First-principles data

LDA predicts that HfTe2 (P-3m1) has a frequency of the lowest Γ-point optical mode (negative values denote imaginary frequencies) of 106.0 cm^-1.

PBEsol predicts that Cs2ClBr (R-3m) has a frequency of the lowest Γ-point optical mode (negative values denote imaginary frequencies) of 47.38 cm^-1, a direction-averaged optical dielectric constant of 2.583, a direction-averaged n(0) of 1.607 and a birefringence (ne − no) of 0.000.

PBE gives a sheet of CdZnCl4 a frequency of the lowest Γ-point optical mode (negative values denote imaginary frequencies) of 54.48 cm^-1.

SevenNet-0 (machine-learned potential) gives Ti4CrFe2Ir (R3m) a frequency of the lowest Γ-point optical mode (negative values denote imaginary frequencies) of 77.34 cm^-1.

PBEsol gives Tc2Al (I4/mmm) (-2.25% strain along [001], no Poisson relaxation) a frequency of the lowest Γ-point optical mode (negative values denote imaginary frequencies) of 280.1 cm^-1.

PBEsol gives TiTaC2 (Pmmn) (+2.4% axial strain in the [100] direction) a frequency of the lowest Γ-point optical mode (negative values denote imaginary frequencies) of 127.4 cm^-1.

PBEsol gives Ba2GaTaO6 (P4/mmm) ((100) biaxial strain, ε∥ = +2.4%, ε⊥ = 0) a frequency of the lowest Γ-point optical mode (negative values denote imaginary frequencies) of -105.4 cm^-1.

SevenNet-0 (machine-learned potential) predicts that YAgOS (R3m) has a frequency of the lowest Γ-point optical mode (negative values denote imaginary frequencies) of 86.21 cm^-1.